DFT results

| crystal | space group | theory | remark | maximum magnetic moment on an individual atom [μB] | magnetic polarization J [T] | energy advantage of parallel spin alignment over the best alternative arrangement [meV per magnetic atom] | expt. |
|---|---|---|---|---|---|---|---|
| Ra2MnCl6 | R-3, No. 148 | r2SCAN meta-GGA | - | 4.40 | 0.00 | -2 | - |
| CoMn2O4 | I41/amd | r²SCAN+U+rVV10 | the magnetic order is undecided | 3.32 | 0.00 | -59 | CoMn2O4 (spinel): saturation moment per atom = 0.014 μB (4 K) |